Computed values

Sr and Ti co-doped wurtzite AlN (8.33% and 8.33% of cation sites, respectively), relaxed lattice parameters and positions (zero stress), one Al40Sr4Ti4N48 SQS, no configurational averaging by DFT (PBEsol) (remark: the same calculation in r2SCAN+rVV10 missed its lab check) => electromechanical coupling coefficient k_t² 7.5 %
lanthanum-doped wurtzite Al0.67Sc0.33N (8.33% of cation sites), (0001) film, 0% biaxial strain, one Al28Sc16La4N48 SQS by DFT (r2SCAN) (remark: the same calculation in r2SCAN+rVV10 missed its lab check) => electromechanical coupling coefficient k_t² 15.9 %